Calculated properties

compound & space group & case & method & remark & result & measured \\
\hline
Ga$_{3}$AlAs$_{4}$ & Amm2, orthorhombic & - & PBE & - & calculated minimum direct band gap 0.439 eV & Ga0.75Al0.25As (alloy, F-43m): band gap = 1.81 eV (film, 300 K, direct, reflectivity) \\
bismuth antimonate (BiSbO$_{4}$) & P2$_{1}$/c, monoclinic & -4.5% biaxial strain in the (001) plane & PBE+D3(BJ) & doubtful & directionally averaged hole effective mass (harmonic mean) 1.699 mₑ & - \\